Pb2YOF5 [Imm2] was studied in DFT-PBEsol, where its V/N equals 16.1 Å³ per atom.